TiGeO4 [#65] (at the lattice parameters of HfGeO4) was studied in GGA-PBEsol, where its mean distance to the nearest neighbour equals 1.975 Å and its mean distance from the Ti site to its 6 nearest neighbours equals 2.008 Å. Within rev-vdW-DF2, ordered ReSe0.25Te1.75 [#156] (at the lattice parameters of W4SeTe7) is found to have a mean distance to the nearest neighbour of 2.677 Å and a mean distance from the Re site to its 6 nearest neighbours of 2.686 Å. Mg6LuSc [#187] (sheared by +5.4% between the [11-20] and [0001] axes) was studied in GGA-PBEsol, where its mean distance to the nearest neighbour equals 3.075 Å, its shortest distance from Mg to its first shell of neighbours equals 3.059 Å and its longest distance from Mg to its first shell of neighbours equals 3.262 Å. Within GGA-PBE, LaScY2O6 [#146] (at the lattice parameters of LaScBi2O6) is found to have a mean distance to the nearest neighbour of 2.277 Å and a mean distance from the Y site to its first shell of neighbours of 2.348 Å. FeB-type hafnium monosilicide [#62] (sheared by +4.5% between the [001] and [010] axes) was studied in GGA-PBEsol, where its mean distance to the nearest neighbour equals 2.535 Å, its shortest distance from Si to its first shell of neighbours equals 2.405 Å and its longest distance from Si to its first shell of neighbours equals 2.873 Å. Within GGA-PBEsol, Hg2AsI [#160] (at the lattice parameters of Cd2AsI) is found to have a mean distance to the nearest neighbour of 2.665 Å and a mean distance from the Hg site to its first shell of neighbours of 2.572 Å. An isolated sheet of indium monotelluride (InTe) was studied in GGA-PBE, where its mean distance to the nearest neighbour equals 2.854 Å, its height between the outermost atoms equals 5.595 Å, its lattice constant a equals 4.382 Å and its mean distance from the Te site to its 3 nearest neighbours equals 2.885 Å. Within GGA-PBEsol, ordered K0.5Li0.5TaO3 [#5] (+2% biaxial strain in (010), no Poisson relaxation) is found to have a mean distance to the nearest neighbour of 2.051 Å, a shortest distance from K to its first shell of neighbours of 2.627 Å and a longest distance from K to its first shell of neighbours of 3.276 Å. Mn2AsCl [#99] (sheared by +3% between the [110] and [001] axes) was studied in rev-vdW-DF2, where its mean distance to the nearest neighbour equals 2.422 Å, its shortest distance from As to its first shell of neighbours equals 2.451 Å and its longest distance from As to its first shell of neighbours equals 2.455 Å. Within GGA-PBEsol, ordered W2Ga0.5Al0.5C [#187] (at the lattice parameters of Cr4GaAlC2) is found to have a mean distance to the nearest neighbour of 2.153 Å and a mean distance from the W site to its 3 nearest neighbours of 2.033 Å. AuZn2Ga2 [#37] (-1.5% biaxial strain in (010), no Poisson relaxation) was studied in GGA-PBE, where its mean distance to the nearest neighbour equals 2.625 Å, its shortest distance from Zn to its first shell of neighbours equals 2.602 Å and its longest distance from Zn to its first shell of neighbours equals 3.027 Å. Within GGA-PBEsol, In3Ga3P4Sb2 [#8] (at the lattice parameters of In3Ga3As4Sb2) is found to have a mean distance to the nearest neighbour of 2.509 Å and a mean distance from the P site to its 4 nearest neighbours of 2.554 Å. Within GGA-PBEsol, ZrMn2 [Fd-3m] (on the lattice of ZrV2) is found to have a mean distance to the nearest neighbour of 2.713 Å and a mean distance from the Mn site to its 6 nearest neighbours of 2.566 Å. Within GGA-PBEsol, tantala (Ta2O5) [#59] (remark: doubtful) is found to have a mean distance to the nearest neighbour of 1.930 Å and a shortest distance from Ta to another atom of 1.903 Å. Within GGA-PBEsol, FePd2Ni3 [P4mm] (on the lattice of FeCo2Ni3) is found to have a mean distance to the nearest neighbour of 2.406 Å and a mean distance from the Pd site to its 12 nearest neighbours of 2.494 Å. α-MoO3 [Pnma] (+1.8% shear strain between [010] and [100]) was studied in rev-vdW-DF2, where its mean distance to the nearest neighbour equals 1.768 Å, its shortest distance from Mo to its first shell of neighbours equals 1.684 Å and its longest distance from Mo to its first shell of neighbours equals 1.954 Å.